Relaxed structures from a DFT study of these cases, among others:
- the reaction O(surface) + 2 HCl(g) → 2 Cl(surface) + H2O(g) on initially bare tetragonal SrTiO3(001), TiO2-ended, after replacing 0.8 O per nm² by 2 Cl each
- the reaction O(surface) + Cl2(g) → 2 Cl(surface) + 1/2 O2(g) on initially bare tetragonal SrTiO3(001), TiO2-ended, after replacing 0.8 O per nm² by 2 Cl each
- the reaction O(surface) + 2 HCl(g) → 2 Cl(surface) + H2O(g) on initially bare tetragonal SrTiO3(001), TiO2-ended, after replacing 2.5 O per nm² by 2 Cl each
- the reaction O(surface) + Cl2(g) → 2 Cl(surface) + 1/2 O2(g) on initially bare tetragonal SrTiO3(001), TiO2-ended, after replacing 2.5 O per nm² by 2 Cl each
- the removal of one surface atom as SrCl2(g) on initially bare tetragonal SrTiO3(001), TiO2-ended, after replacing 2.5 O per nm² by 2 Cl each
- the removal of one surface atom as TiCl4(g) on initially bare tetragonal SrTiO3(001), TiO2-ended, after replacing 2.5 O per nm² by 2 Cl each
- the reaction O(surface) + 2 HCl(g) → 2 Cl(surface) + H2O(g) on initially bare tetragonal SrTiO3(001), TiO2-ended, after replacing 5.0 O per nm² by 2 Cl each
- the reaction O(surface) + Cl2(g) → 2 Cl(surface) + 1/2 O2(g) on initially bare tetragonal SrTiO3(001), TiO2-ended, after replacing 5.0 O per nm² by 2 Cl each

They can include metastable forms and reference structures, such as a clean host or a free molecule. Learned potentials proposed many of the starting structures, and made any amorphous part.

The surface at one coverage (Cl2O63Sr16Ti24), relaxed in r2SCAN+rVV10 with the first 40 atoms held:
105
Lattice="11.0046 0 0 0 11.0046 0 0 0 27" pbc="T T F"
O 1.368 1.44 2.019
O 4.113 1.425 2.011
O 6.871 1.44 2.019
O 9.615 1.425 2.011
O 1.376 4.192 2.007
O 4.133 4.176 2
O 6.878 4.192 2.007
O 9.636 4.176 2
O 1.368 6.943 2.019
O 4.113 6.928 2.011
O 6.871 6.943 2.019
O 9.615 6.928 2.011
O 1.376 9.694 2.007
O 4.133 9.679 2
O 6.878 9.694 2.007
O 9.636 9.679 2
Ti 2.747 2.672 2.094
Ti 8.249 2.672 2.094
Ti 5.495 5.42 2.092
Ti 10.997 5.42 2.092
Ti 2.747 8.175 2.094
Ti 8.249 8.175 2.094
Ti 5.495 10.922 2.092
Ti 10.997 10.922 2.092
Sr -0.001 2.709 3.84
Sr 5.502 2.709 3.84
Sr 2.739 5.46 3.839
Sr 8.241 5.46 3.839
Sr -0.001 8.211 3.84
Sr 5.502 8.211 3.84
Sr 2.739 10.963 3.839
Sr 8.241 10.963 3.839
O 5.492 0.015 3.94
O 10.994 0.015 3.94
O 2.755 2.787 3.94
O 8.258 2.787 3.94
O 5.492 5.518 3.94
O 10.994 5.518 3.94
O 2.755 8.29 3.94
O 8.258 8.29 3.94
O 9.73 1.506 5.831
O 1.458 1.323 5.892
O 6.971 1.309 5.896
O 4.215 1.491 5.881
Ti 2.763 2.684 5.88
Ti 8.246 2.671 5.905
O 1.284 4.074 5.9
O 4.028 4.228 5.894
O 9.542 4.247 5.931
Ti 10.986 5.433 5.886
O 1.455 6.833 5.87
O 6.973 6.822 5.87
O 4.205 7.007 5.871
O 9.722 7.001 5.876
Ti 2.755 8.171 5.884
Ti 8.254 8.176 5.886
O 6.781 9.571 5.911
O 4.021 9.754 5.886
O 9.53 9.761 5.9
Ti 5.478 10.924 5.888
Ti 10.974 10.952 5.902
O 6.82 4.043 5.972
Ti 5.487 5.434 5.982
O 1.27 9.596 5.968
O 5.465 0.027 7.843
O 2.747 2.754 7.838
O 0.019 5.559 7.84
O 5.471 5.556 7.812
O 2.761 8.254 7.843
O 8.279 8.264 7.83
O 10.883 0.151 7.9
O 8.405 2.599 7.908
Sr 5.441 2.746 7.926
Sr 0.022 2.753 7.854
Sr 2.763 5.448 7.923
Sr 8.202 5.494 7.908
Sr 5.508 8.175 7.927
Sr 10.988 8.19 7.909
Sr 8.202 10.935 7.889
Sr 2.756 10.97 7.894
O 6.874 4.15 9.621
O 1.344 1.425 9.72
O 6.889 1.422 9.736
Ti 2.724 2.653 9.686
Ti 8.067 2.833 9.718
O 9.635 4.149 9.7
O 4.133 4.166 9.71
Ti 10.986 5.411 9.68
O 4.13 6.902 9.736
O 6.9 6.923 9.694
Ti 8.235 8.148 9.687
Ti 2.75 8.155 9.675
O 1.393 9.663 9.726
O 6.871 9.676 9.741
O 9.646 9.699 9.727
Ti 0.063 10.849 9.726
Ti 5.489 10.908 9.685
O 4.098 1.42 9.785
O 1.374 4.183 9.756
O 1.395 6.939 9.784
O 9.635 6.922 9.781
O 4.127 9.66 9.774
Ti 5.37 5.476 9.981
Cl 9.653 1.436 11.081
Cl 5.571 5.471 12.222

The surface at one coverage (Cl6O61Sr16Ti24), relaxed in r2SCAN+rVV10 with the first 40 atoms held:
107
Lattice="11.0046 0 0 0 11.0046 0 0 0 27" pbc="T T F"
O 1.368 1.44 2.019
O 4.113 1.425 2.011
O 6.871 1.44 2.019
O 9.615 1.425 2.011
O 1.376 4.192 2.007
O 4.133 4.176 2
O 6.878 4.192 2.007
O 9.636 4.176 2
O 1.368 6.943 2.019
O 4.113 6.928 2.011
O 6.871 6.943 2.019
O 9.615 6.928 2.011
O 1.376 9.694 2.007
O 4.133 9.679 2
O 6.878 9.694 2.007
O 9.636 9.679 2
Ti 2.747 2.672 2.094
Ti 8.249 2.672 2.094
Ti 5.495 5.42 2.092
Ti 10.997 5.42 2.092
Ti 2.747 8.175 2.094
Ti 8.249 8.175 2.094
Ti 5.495 10.922 2.092
Ti 10.997 10.922 2.092
Sr -0.001 2.709 3.84
Sr 5.502 2.709 3.84
Sr 2.739 5.46 3.839
Sr 8.241 5.46 3.839
Sr -0.001 8.211 3.84
Sr 5.502 8.211 3.84
Sr 2.739 10.963 3.839
Sr 8.241 10.963 3.839
O 5.492 0.015 3.94
O 10.994 0.015 3.94
O 2.755 2.787 3.94
O 8.258 2.787 3.94
O 5.492 5.518 3.94
O 10.994 5.518 3.94
O 2.755 8.29 3.94
O 8.258 8.29 3.94
O 6.872 4.127 5.839
O 1.373 6.912 5.849
O 6.854 9.621 5.823
O 6.885 1.346 5.871
O 1.382 1.365 5.873
O 4.161 1.365 5.947
O 9.664 1.383 5.94
O 1.351 4.15 5.885
O 4.106 4.157 5.864
Ti 0.001 5.445 5.889
Ti 5.492 5.445 5.949
O 6.89 6.902 5.877
Ti 2.711 8.219 5.882
Ti 8.234 8.219 5.878
O 1.371 9.633 5.854
O 9.617 9.66 5.898
Ti 5.5 10.959 5.888
Ti 10.998 10.982 5.876
Ti 2.759 2.715 5.96
Ti 8.211 2.718 5.966
O 9.636 4.18 5.954
O 4.097 6.936 5.986
O 9.621 6.925 5.956
O 4.094 9.643 6.008
Sr 2.718 0.049 7.838
Sr 8.249 0.05 7.817
Sr 10.995 2.705 7.835
O 2.752 2.773 7.784
O 8.194 2.75 7.795
O 5.55 5.482 7.786
Sr 5.564 8.157 7.806
Sr 10.913 8.264 7.776
Sr 5.468 2.81 7.893
Sr 2.807 5.408 7.868
Sr 8.16 5.409 7.866
O 0.145 5.643 7.876
O 8.165 8.424 7.883
O 0.117 10.889 7.87
O 5.676 10.875 7.894
O 2.437 8.296 8.054
O 4.11 1.345 9.613
O 1.351 1.426 9.609
O 9.591 1.381 9.61
O 1.354 4.126 9.632
O 9.619 4.107 9.6
O 4.15 6.875 9.571
O 6.941 6.928 9.648
Ti 10.805 0.088 9.698
Ti 5.415 0.169 9.685
O 6.852 1.377 9.691
O 4.147 4.139 9.655
O 6.886 4.118 9.688
Ti 10.908 5.308 9.663
O 9.68 6.865 9.676
Ti 8.33 8.057 9.707
O 4.23 9.592 9.658
O 9.703 9.636 9.701
Ti 3.049 8.243 9.769
Ti 2.59 2.727 9.938
Ti 8.115 2.749 9.956
Ti 5.449 5.352 9.959
Cl 1.434 6.744 10.969
Cl 6.952 9.678 11.006
Cl 1.542 9.889 10.975
Cl 2.733 2.71 12.153
Cl 8.326 2.748 12.164
Cl 5.46 5.59 12.164

The surface at one coverage (Cl12O58Sr16Ti24), relaxed in r2SCAN+rVV10 with the first 40 atoms held:
110
Lattice="11.0046 0 0 0 11.0046 0 0 0 27" pbc="T T F"
O 1.368 1.44 2.019
O 4.113 1.425 2.011
O 6.871 1.44 2.019
O 9.615 1.425 2.011
O 1.376 4.192 2.007
O 4.133 4.176 2
O 6.878 4.192 2.007
O 9.636 4.176 2
O 1.368 6.943 2.019
O 4.113 6.928 2.011
O 6.871 6.943 2.019
O 9.615 6.928 2.011
O 1.376 9.694 2.007
O 4.133 9.679 2
O 6.878 9.694 2.007
O 9.636 9.679 2
Ti 2.747 2.672 2.094
Ti 8.249 2.672 2.094
Ti 5.495 5.42 2.092
Ti 10.997 5.42 2.092
Ti 2.747 8.175 2.094
Ti 8.249 8.175 2.094
Ti 5.495 10.922 2.092
Ti 10.997 10.922 2.092
Sr -0.001 2.709 3.84
Sr 5.502 2.709 3.84
Sr 2.739 5.46 3.839
Sr 8.241 5.46 3.839
Sr -0.001 8.211 3.84
Sr 5.502 8.211 3.84
Sr 2.739 10.963 3.839
Sr 8.241 10.963 3.839
O 5.492 0.015 3.94
O 10.994 0.015 3.94
O 2.755 2.787 3.94
O 8.258 2.787 3.94
O 5.492 5.518 3.94
O 10.994 5.518 3.94
O 2.755 8.29 3.94
O 8.258 8.29 3.94
O 6.879 1.38 5.744
O 1.362 1.386 5.846
O 9.694 1.439 5.84
O 1.352 4.119 5.829
O 1.335 9.604 5.843
O 6.829 9.564 5.756
O 9.664 9.618 5.827
Ti 5.436 10.97 5.849
O 4.204 1.422 5.91
Ti 8.189 2.602 5.911
O 6.873 4.086 5.928
O 4.132 4.157 5.899
Ti 5.458 5.462 5.889
Ti 10.957 5.466 5.896
O 1.423 6.902 5.885
O 4.16 6.907 5.937
O 6.92 6.87 5.925
O 9.657 6.898 5.942
Ti 2.688 8.315 5.919
Ti 8.189 8.327 5.913
O 4.163 9.63 5.88
Ti 10.938 10.971 5.853
Ti 2.689 2.639 5.964
O 9.617 4.143 6.014
Sr 2.709 5.477 7.628
Sr 8.197 5.471 7.672
Sr 5.461 8.21 7.746
Sr 10.985 8.201 7.745
Sr 5.436 2.729 7.787
Sr 0.006 2.784 7.754
O 0.153 5.539 7.846
O 2.677 2.935 7.86
O 5.535 5.475 7.879
O 2.734 8.272 7.944
O 8.216 8.339 7.92
O 8.126 2.593 7.984
Cl 5.984 10.967 8.189
Cl 10.928 11.001 8.272
Cl 3.151 0.736 9.484
O 9.688 4.062 9.522
O 9.387 6.604 9.514
O 3.824 6.483 9.589
Ti 8.223 2.984 9.742
Ti 8.339 8.064 9.721
Ti 2.761 3.021 9.848
O 4.319 3.861 9.799
O 1.393 4.19 9.787
O 6.998 4.32 9.754
Ti 5.436 5.441 9.781
Ti 10.914 5.44 9.753
O 1.041 7.116 9.836
O 6.547 7.115 9.811
Ti 2.827 7.999 9.755
O 4.379 8.9 10.435
O 9.858 8.965 10.468
O 1.591 9.407 10.488
O 7.106 9.418 10.492
Cl 6.677 1.664 11.018
Cl 9.947 1.683 10.956
Ti 0.401 8.337 11.244
Ti 5.921 8.32 11.242
Cl 10.759 5.928 12.093
Cl 5.289 5.975 12.126
Sr 8.477 10.547 12.111
Sr 2.99 10.582 12.088
Cl 2.559 2.486 12.153
Cl 2.473 7.649 12.522
Cl 7.985 7.653 12.539
Cl 0.091 9.811 13.197
Cl 5.565 9.8 13.185

The surface at one coverage (Cl18O55Sr16Ti24), relaxed in r2SCAN+rVV10 with the first 40 atoms held:
113
Lattice="11.0046 0 0 0 11.0046 0 0 0 27" pbc="T T F"
O 1.368 1.44 2.019
O 4.113 1.425 2.011
O 6.871 1.44 2.019
O 9.615 1.425 2.011
O 1.376 4.192 2.007
O 4.133 4.176 2
O 6.878 4.192 2.007
O 9.636 4.176 2
O 1.368 6.943 2.019
O 4.113 6.928 2.011
O 6.871 6.943 2.019
O 9.615 6.928 2.011
O 1.376 9.694 2.007
O 4.133 9.679 2
O 6.878 9.694 2.007
O 9.636 9.679 2
Ti 2.747 2.672 2.094
Ti 8.249 2.672 2.094
Ti 5.495 5.42 2.092
Ti 10.997 5.42 2.092
Ti 2.747 8.175 2.094
Ti 8.249 8.175 2.094
Ti 5.495 10.922 2.092
Ti 10.997 10.922 2.092
Sr -0.001 2.709 3.84
Sr 5.502 2.709 3.84
Sr 2.739 5.46 3.839
Sr 8.241 5.46 3.839
Sr -0.001 8.211 3.84
Sr 5.502 8.211 3.84
Sr 2.739 10.963 3.839
Sr 8.241 10.963 3.839
O 5.492 0.015 3.94
O 10.994 0.015 3.94
O 2.755 2.787 3.94
O 8.258 2.787 3.94
O 5.492 5.518 3.94
O 10.994 5.518 3.94
O 2.755 8.29 3.94
O 8.258 8.29 3.94
O 1.343 9.633 5.732
O 1.384 1.386 5.823
O 6.899 1.403 5.785
Ti 8.222 2.68 5.832
O 1.431 6.824 5.84
O 6.905 6.847 5.844
O 9.62 6.856 5.845
O 6.799 9.59 5.798
O 9.601 9.692 5.806
Ti 5.482 10.941 5.814
O 4.228 1.431 5.868
O 9.716 1.445 5.885
Ti 2.699 2.617 5.914
O 9.646 4.134 5.933
Ti 5.504 5.558 5.862
Ti 10.91 5.574 5.9
O 4.188 6.903 5.931
O 4.147 9.656 5.937
Ti 10.912 10.941 5.855
O 6.913 4.112 5.978
O 4.156 4.16 6.036
Ti 8.255 8.328 6.026
Ti 2.587 8.357 5.972
O 1.417 4.08 6.059
Sr 2.739 5.573 7.583
Sr 5.431 2.742 7.656
Sr 5.451 8.277 7.714
Sr 0.05 2.775 7.767
Sr 8.243 5.651 7.827
O 8.122 8.214 7.806
O 2.714 8.206 7.894
O 2.807 2.451 8.045
O 10.819 5.468 7.953
O 5.662 5.681 7.955
Cl 8.208 2.663 8.343
Cl 0.15 10.919 8.28
Cl 6.068 0.01 8.396
O 1.7 4.376 9.477
Sr 8.76 9.865 9.47
O 4.375 4.013 9.566
Ti 0.106 5.494 9.727
Ti 5.282 5.528 9.728
O 3.993 6.887 9.699
Ti 2.594 8.041 9.723
Ti 2.737 2.961 9.754
O 1.153 7.015 9.819
Cl 3.358 10.219 10.036
O 10.231 3.806 10.106
O 7.061 5.239 10.22
O 9.506 6.415 10.398
O 1.195 2.002 10.605
Cl 6.649 8.113 10.558
Cl 8.988 1.293 11.303
Cl 0.042 9.499 11.269
Ti 10.802 2.73 11.407
Ti 8.076 6.198 11.382
Cl 4.012 2.145 11.664
O 2.675 7.88 11.973
Cl 0.788 4.905 12.231
Cl 5.016 5.687 12.375
Sr 2.111 0.168 12.46
O 8.382 4.894 12.698
Ti 3.836 7.506 13.139
Cl 8.433 7.828 13.142
Sr 0.303 7.547 13.337
Cl 4.939 9.391 13.538
Cl 0.27 2.072 13.628
Ti 8.294 4.743 14.451
Cl 1.423 9.678 14.713
Cl 2.781 6.529 14.843
Cl 8.035 2.634 14.912
Cl 10.197 5.49 15.378
Cl 6.604 5.77 15.406
